First-principles data

the gas-phase protolysis WO(OH)3F + H2O → WO(OH)4 + HF by ωB97X-D3(BJ) → new W–O bond length in the first product 1.90 Å, MBO(W–O) for the new bond in the first product 1.10, Hirshfeld stockholder charge on the first product's tungsten atom 0.90 e, interatomic distance R(H-F) of the newly created bond in the second product 0.93 Å, Mayer bond index for the H-F bond formed in the second product 0.97